Calculated properties

Formula	Space group	Case	Functional	Remark	Result
ZrAuPb	#187	-	HSE06	-	bulk modulus B0 105 GPa
BaSrLaRuO6	#146	+1.5% uniaxial strain along [11-20]	r2SCAN	not the ground state	lowest ω_opt(Γ) (< 0 if imaginary) 58.82 cm-1
LuTiAl6	#187	-	MS1	-	cell volume per atom 17.1 A^3/atom
ordered KSe0.75S0.25	#156	-	PBE0	-	lowest ω_opt(Γ) (< 0 if imaginary) 41.50 cm-1
H	#205	at 4 GPa	HSE06+D3	doubtful: two programs disagree under rVV10	cell volume per atom 6.3 A^3/atom
SO2	Aea2	-	RPA@r2SCAN	-	ΔHf -1.12 eV/atom
Na2PtO2	#164	-	vdW-DF	-	calculated bandgap 0.00 eV
CaAg2Ge2	I4/mmm	-2% uniaxial strain along [110]	HSE06	-	lowest ω_opt(Γ) (< 0 if imaginary) 66.13 cm-1
KNa3Te2	P-4m2	-	PBEsol	doubtful	hole effective mass mh* harmonically averaged over directions 0.858 m0
LaAuO	#129	-	HSE06	-	ΔHf -2.27 eV/atom
Ag3SeF	R3	on the lattice of Ag3SF	r2SCAN	doubtful	ε∞ (isotropic average) 7.757; long-wavelength refractive index n∞ averaged over polarisation directions 2.785
Ca8Cd3Ag	#89	-	r2SCAN	-	calculated bandgap 0.00 eV
Be2Zn2TeSe3	#6	+2% biaxial strain in the (100) plane	r2SCAN	-	ε(0) 9.2
InAl4PAs4	R3m	-	PBEsol	-	hole effective mass mh* harmonically averaged over directions 0.239 m0; Hill shear modulus 37.10 GPa; Hill Young's modulus EH 94.77 GPa; elastic stiffness constant C11 127.2 GPa; elastic stiffness constant C12 45.92 GPa
Zr2Fe2Al	#71	-	EAM (force field)	-	lowest ω_opt(Γ) (< 0 if imaginary) 65.72 cm-1
Pb2ZrNbO6	#160	-	HSE06	doubtful: a missing or small moment may come from starting with too little spin, or none	calculated bandgap 0.00 eV
AgTi4	#139	+4.5% shear strain between [100] and [001]	PET-OMat-S (machine-learned potential)	without LO-TO splitting	top zone-centre optical mode 252 cm-1
ScInAl2N4	#12	+0.8% biaxial strain in the (100) plane	r2SCAN	-	maximum first-shell bond length around indium 2.277 Å; strain perpendicular to the (100) plane -0.275 %
Y2RuNiZn	Imm2	+2% biaxial strain in the (001) plane	PBEsol	without LO-TO splitting	top zone-centre optical mode 202 cm-1
Rb2K2OBr2	I4/mmm	-	PBEsol	-	Hill shear modulus 8.29 GPa; Hill Young's modulus EH 21.28 GPa; elastic stiffness constant C11 36.93 GPa; elastic stiffness constant C12 7.19 GPa; elastic stiffness constant C13 7.09 GPa
In6GaPAs6	R3m	-	GFN1-xTB (tight binding)	-	cell volume per atom 27.0 A^3/atom
Al4SnO8	#12	-	r2SCAN	-	ΔHf -2.94 eV/atom
Sc3CoIn2	#123	-	MACE-MPA-0 (machine-learned potential)	-	cell volume per atom 20.1 A^3/atom
Zr2SiAsTe2	P-4m2	on the lattice of Zr2GeAsTe2	vdW-DF-cx	-	average DOS within approximately ±0.2 eV of the Fermi level 0.294 states/eV per atom